Simulation summary

PBE0-D3(BJ) predicts that the gas-phase reaction Sc(iPr)3 → ScH(iPr)2 + propene (remark: not checked against measurements; the saddle lies below the separated products) has an activation enthalpy at 298 K (one step) of 68.8 kJ/mol and an activation entropy at 298 K and 1 bar (one step) of -12 J/(mol K).
r²SCAN-D4//PBE0-D3(BJ) predicts that the gas-phase reaction AlH2(NEt2) → AlH + HNEt2 (remark: not checked against measurements; the program warned about an electronic state) has an activation enthalpy at 298 K (one step) of 258.2 kJ/mol.
ωB97M(2)//PBE0-D3(BJ) gives the gas-phase reaction HfCp2Me2 + NH3 → HfCp2Me(NH2) + CH4 (remark: not checked against measurements; the barrier from the reactants' complex may be much higher) an activation enthalpy at 298 K (one step, from separated reactants) of 79.5 kJ/mol.
ωB97M(2)//ωB97M-V gives the gas-phase reaction InBr3 + HF → InFBr2 + HBr (remark: not checked against measurements; the saddle lies below the separated products; a lower saddle may have been missed; the barrier from the reactants' complex may be much higher) an activation enthalpy at 298 K (one step, from separated reactants) of 29.1 kJ/mol.